Crystal & System & Functional & Remark & Result \\
\hline
O solute at the Σ3 (111)[1$\bar{1}$0] STGB in fcc Cu & 1 solute atom per 0.66 nm² & DFT-r2SCAN & only its sign was checked against measurements & free-surface minus interface segregation energy per solute atom (Rice-Wang, negative = embrittling), with the most stable site on either fracture surface -1.79 eV; change in ideal work of separation per area, solute in its most stable free-surface site on either side -0.43 J/m^2 \\
Ni segregant at the Al-terminated Rh(111)/α-Al$_{2}$O$_{3}$(0001) coincidence interface & area per solute 0.75 nm², supercell with 3:1 surface cells, rotation angle 30°, in-plane strains in Al$_{2}$O$_{3}$ of -2.2% and -2.2% & RPBE & the same calculation in r2SCAN missed its lab check; an idealized interface, with no sites tried inside the Al2O3; the cell's two interfaces act on each other across the thin layer & Rice-Wang change in work of separation per solute atom, solute on the Rh fracture surface (negative if embrittling) 0.08 eV \\
interstitial C at the (112)[1$\bar{1}$0] symmetric tilt grain boundary in θ-CuAl$_{2}$ & 1 solute atom per 0.83 nm² & RPBE & not checked against measurements; the fracture surfaces are metastable & Rice-Wang change in work of separation per solute atom, solute left in its as-cleaved position (negative if embrittling) 0.02 eV \\
S-for-Si substitution at the (011) twin interface in MnP-type NiSi & 1 solute atom per 0.66 nm² & RPBE & not checked against measurements & free-surface minus interface segregation energy per solute atom (Rice-Wang, negative = embrittling), with the most stable site on either fracture surface -1.72 eV \\
Si-site P at the symmetric tilt grain boundary with (112) boundary plane and [1$\bar{1}$0] tilt axis in C11b MoSi$_{2}$ & 1 solute atom per 0.82 nm² & RPBE & not checked against measurements & free-surface minus interface segregation energy per solute atom (Rice-Wang, negative = embrittling), with the most stable site on either fracture surface -0.53 eV \\
Zr at the (10-11)[1-210] symmetric tilt grain boundary in hcp Ru & one solute atom per 0.66 nm² & DFT-PBEsol & only its sign in r2SCAN was checked against measurements & Rice-Wang change in work of separation per solute atom, solute left in its as-cleaved position (negative if embrittling) -0.68 eV \\
oxygen at the coincidence-lattice interface between Cu(111) and the C-terminated ($\bar{1}$$\bar{1}$$\bar{1}$) face of cubic 3C-SiC & area per solute 0.72 nm², supercell with 13:9 surface cells, rotation angle 13.9°, in-plane strains in SiC of -1.4% and -1.4% & DFT-PBEsol & the same calculation in r2SCAN missed its lab check; an idealized interface, with no sites tried inside the SiC; includes a transfer of charge that parted faces wouldn't have & Δ(2γ_int) per solute atom in the Rice-Wang model, solute on the SiC fracture surface (negative = embrittling) -0.65 eV \\
Mg at the Σ5 (001) twist grain boundary in bcc Mo & 1 solute atom per 0.99 nm² & DFT-r2SCAN & only its sign was checked against measurements & Rice-Wang change in work of separation per solute atom, solute left in its as-cleaved position (negative if embrittling) -1.33 eV; ΔW$_{sep}$ per unit area, no solute redistribution after cleavage -0.21 J/m^2 \\
Cu substituting for Sc at the Σ5 (210)[001] symmetric tilt grain boundary in L1_2-Al$_{3}$Sc & 1 solute atom per 1.12 nm² & DFT-r2SCAN & not checked against measurements & free-surface minus interface segregation energy per solute atom (Rice-Wang, negative = embrittling), with the most stable site on either fracture surface 0.16 eV; change in ideal work of separation per area, solute in its most stable free-surface site on either side 0.02 J/m^2; free-surface segregation energy ΔE$_{seg}$^FS in Al$_{3}$Sc, relative to the solute on a substitutional bulk site, for the most stable site on either fracture surface (negative = segregation favored) -1.08 eV \\
interstitial C at the coincidence interface of Si-terminated CoSi2(111) with Ru(0001) & one solute atom per 0.86 nm², matched at 7:13 surface cells, rotated by 5.2°, Ru strained by 2% and 2% & RPBE & the same calculation in r2SCAN missed its lab check; an idealized interface, with no sites tried inside the Ru; the conductor would break within itself first & Δ(2γ_int) per solute atom in the Rice-Wang model, solute on the CoSi$_{2}$ fracture surface (negative = embrittling) 1.32 eV \\
tantalum at the coincidence-lattice interface of ruthenium (0001) with the nitrogen-terminated (111) face of TiN & area per solute 1.01 nm², supercell with 16:13 surface cells, rotation angle 13.9°, in-plane strains in TiN of 0.3% and 0.3% & RPBE & the same calculation in r2SCAN missed its lab check; an idealized interface, with no sites tried inside the TiN & Δ(2γ_int) per solute atom in the Rice-Wang model, solute on the TiN fracture surface (negative = embrittling) 0.31 eV \\
interstitial B at the coincidence interface of Al3Sc(111) with Ru(0001) & one solute atom per 0.87 nm², matched at 3:13 surface cells, rotated by 16.1°, Ru strained by 2.7% and 2.7% & DFT-PBEsol & the same calculation in r2SCAN missed its lab check; an idealized interface, with no sites tried inside the Ru; the conductor would break within itself first & Rice-Wang change in work of separation per solute atom, solute on the Ru fracture surface (negative if embrittling) -0.45 eV \\